PBE0-D3(BJ)//ωB97X-D3(BJ) run on gas-phase EI fragmentation SnO2 + e⁻ → [SnO]⁺ + O + 2e⁻ (remark: not checked against measurements) finished: reaction threshold energy from thermochemistry at 0 K = 11.78 eV
DD-PBE0 on HSE06 geometries run on 4H-SiC (P63mc), P on Si's site next to interstitial C, 4H polytype, charge +1, spin 1, on the hexagonal site of Si, about Cs symmetry, nucleus: P with 4 C at 1.70 to 1.82 Å, part of the defect, 2.61 Å from the atom with the most spin finished: integrated spin magnetization in the atom's Voronoi volume = 0.089 electrons